DFT results

HSE06 on r2SCAN+rVV10 geometries predicts that an m-Hf$_{0.5}$Zr$_{0.5}$O$_2$ (001) slab in vacuum (P21/c, 6 cation layers) (Hf and Zr in alternate planes, 1×2 cell, bare) (remark: not checked against measurements; the k-mesh can miss a band edge) has a two-surface average ionization energy (IE) of 8.68 eV, an average electron affinity (EA) of the top and bottom surfaces of 3.16 eV and a calculated E$_{gap}$ (counting any surface states) of 5.52 eV.